1. CNH2 adsorbed on the Si-terminated HfSi(210) surface (b < c < a): rev-vdW-DF2 shortest bond from adsorbate C to surface Si 1.89 Å, shortest bond from adsorbate C to surface Hf 2.16 Å, shortest bond from adsorbate N to surface Hf 2.32 Å, C-N bond length within the adsorbate 1.44 Å, N-H bond length within the adsorbate 1.02 Å
2. cyclo[C(CHCH)CCCHCH] adsorbate on the Si-terminated (111) surface of NiSi2: rev-vdW-DF2 shortest bond from adsorbate C to surface Si 1.86 Å, shortest bond from adsorbate C to surface Ni 2.12 Å, longest C-C bond length within the adsorbate 1.50 Å
3. SiCH2CHCH2 adsorbate on PtSi(011) with Si termination, indexed with axes b < a < c: rev-vdW-DF2 shortest bond from adsorbate C to surface Si 1.93 Å, shortest bond from adsorbate Si to surface Si 2.46 Å, shortest bond from adsorbate Si to surface Pt 2.50 Å, C-H bond length within the adsorbate 1.10 Å, longest C-C bond length within the adsorbate 1.56 Å, C-Si bond length within the adsorbate 1.92 Å
4. CH2NH2 adsorbed on Si-terminated tetragonal MoSi2(112): rev-vdW-DF2 shortest bond from adsorbate C to surface Si 1.96 Å, shortest bond from adsorbate N to surface Si 2.11 Å, C-H bond length within the adsorbate 1.10 Å, C-N bond length within the adsorbate 1.49 Å, N-H bond length within the adsorbate 1.03 Å
5. CHCC adsorbed on a silicon-terminated CoSi2(111) slab precovered with 8.1 oxygen atoms per nm², lateral cell area: 1.12 nm²: rev-vdW-DF2 (remark: the surface itself rearranges; the layer rearranges into a lower form than its reference; an adsorbed state may be short-lived; the layer has a lower arrangement that the search missed; the search may have missed a lower arrangement of the layer; may include a further rebuilding of the surface) shortest bond from adsorbate C to surface Si 1.85 Å, shortest bond from adsorbate C to surface Co 2.03 Å, longest C-C bond length within the adsorbate 1.35 Å, C-H bond length within the adsorbate 1.09 Å
6. COH(ads) on the mixed Ni–Si termination of NiSi(010) (unit cell edges b < a < c): rev-vdW-DF2 shortest bond from adsorbate C to surface Si 1.88 Å, shortest bond from adsorbate C to surface Ni 2.24 Å, C-O bond length within the adsorbate 1.37 Å, O-H bond length within the adsorbate 0.98 Å
7. CH3CHCH2 adsorbed on Si-terminated C54-TiSi2(111): rev-vdW-DF2 shortest bond from adsorbate C to surface Si 1.96 Å, shortest bond from adsorbate C to surface Ti 2.55 Å, longest C-H bond length within the adsorbate 1.12 Å, C-C bond length within the adsorbate 1.53 Å
8. cyclo[CH(SiH3)CHCHCHCH] adsorbate on the Si-terminated (10-12) surface of TaSi2: rev-vdW-DF2 (remark: an adsorbed state has a lower form, perhaps behind a barrier; some starts fell apart, so it may be short-lived) shortest bond from adsorbate C to surface Si 1.93 Å, shortest bond from adsorbate C to surface Ta 2.54 Å, Si-H bond length within the adsorbate 1.49 Å, Si-C bond length within the adsorbate 1.89 Å, longest C-C bond length within the adsorbate 1.56 Å
9. adsorbed CH3C(CH3)CH3 on the Ru/Si-terminated (110) surface of CsCl-type RuSi: rev-vdW-DF2 shortest bond from adsorbate C to surface Si 1.98 Å, C-C bond length within the adsorbate 1.53 Å
10. CH3C(C)CH* on Si-terminated Mo3Si(110): rev-vdW-DF2 shortest bond from adsorbate C to surface Si 1.86 Å, shortest bond from adsorbate C to surface Mo 2.08 Å, longest C-C bond length within the adsorbate 1.50 Å, longest C-H bond length within the adsorbate 1.10 Å
11. C2 adsorbed at the Si-terminated (011) face of MnP-structured RhSi, with axes b < a < c: rev-vdW-DF2 shortest bond from adsorbate C to surface Si 1.79 Å, shortest bond from adsorbate C to surface Rh 2.28 Å, C-C bond length within the adsorbate 1.30 Å
12. CF3COOH on a clean silicon (100) surface, p(2×2) reconstruction with asymmetric (buckled) dimers, undissociated, 0.85 molecules/nm²: r2SCAN+rVV10 (remark: at best metastable, as a reacted form is lower in r2SCAN+rVV10) shortest bond from adsorbate C to surface Si 1.99 Å, shortest bond from adsorbate O to surface Si 1.72 Å, largest change in C-O bond length on adsorption 0.229 Å, largest change in C-C bond length on adsorption -0.019 Å, largest change in C-F bond length on adsorption 0.019 Å